DFT results

[r2SCAN+SOC] MgLa2Pt3Zn4 [#21], Ag_{Zn} (site 1 of 3), 1 of 12 replaced (remark: doubtful: it includes the strain energy of another functional's geometry): ΔE_sub = 0.63 eV
[r2SCAN+D3(BJ)-ATM] MgY2Cd4 [#12]: V/N = 23.8 Å3/atom
[DFT-PBEsol] NiCuAl2 [#225]: DOS near E_F (about ±0.2 eV) = 0.229 states/eV per atom, average v_F = 10.20 10⁵ m/s, Hill-averaged shear modulus G_H = 66.53 GPa, Hill-averaged Young's modulus = 174.6 GPa, elastic constant C11 = 192.0 GPa, elastic constant C12 = 136.1 GPa
[PET-MAD-S 1.6 (machine-learned potential)] HfSeTe [Cm], Sb substituting for Te (site 4 of 5), 1 in 10 (remark: doubtful: it includes the strain energy of another functional's geometry): ΔE_sub = 1.68 eV
[vdW-DF3-opt2] In5N2P2Sb [#119] (remark: doubtful): DOS near E_F (about ±0.2 eV) = 0.150 states/eV per atom
[DFT-PBEsol] AgVO3 [#1], Zn_{Ag} (site 2 of 4), 1 of 8 replaced (remark: doubtful: it relaxed to a cell whose proportions differ from the given one's by over 8%): ΔE_sub = -1.06 eV
[MACE-MPA-0 (machine-learned potential)] BaInSb [Pnma], Ge substituting for Sb, 1 in 8: ΔE_sub = 1.00 eV
[SevenNet-l3i5 (machine-learned potential)] NbMo2Al12 [#8]: S-wave velocity of the polycrystalline material = 3.051 km s⁻¹, Debye temperature (elastic) = 401.6 K
[DFT-HSE06] CuAsO4 [#82], neutral H_{i}, supercell of 24 atoms: maximum atomic displacement in the host lattice = 0.357 Å
[DFT-r2SCAN] MoCoGe, (001) film, film thickness ~14 Å, plane indexed on the ordered lattice, Ta replacing the outermost Mo atoms (remark: doubtful): work function = 4.34 eV
[DFT-HSE06] Ru2Rh [#164], (10-11) face, 9.2 Å thin film (remark: doubtful: it includes the strain energy of another functional's geometry): specific surface energy = 3.10 J/m^2
[DFT-r2SCAN] SnBi2As [#12]: DOS near E_F (about ±0.4 eV) = 0.520 states/eV per atom
[DFT (LDA)] SrCaNCl [R3m], (11-20) surface, 11.2 Å film: CBM depth below vacuum = 1.99 eV
[DFT-PBEsol] CrPt5 [#65], (010) face, 5.8 Å thin film: work function = 5.45 eV
[DFT-PBEsol] Al6P2As3Sb [#6], neutral Al_{Sb}, 72-site supercell, all Δμ = 0 relative to the elemental phases: defect formation energy = 2.29 eV
[DFT-PBEsol] Pt3Pd3Zn [#176]: DOS near E_F (about ±0.4 eV) = 1.251 states/eV per atom